Calculated properties

[r2SCAN] IrZn2Ga (P6_3/mmc): Ir-5d N(EF) per eV per Ir atom = 0.60, Zn-3d N(EF) per eV per Zn atom = 0.013, Ga-4s N(EF) per eV per Ga atom = 0.067, Ga-4p N(EF) per eV per Ga atom = 0.58
[r²SCAN+rVV10] PdPtBi4 (P2_1/c): Pd-4d N(EF) per eV per Pd atom = 0.12, Pt-5d N(EF) per eV per Pt atom = 0.14, Bi-6s N(EF) per eV per Bi atom = 0.031, Bi-6p N(EF) per eV per Bi atom = 0.36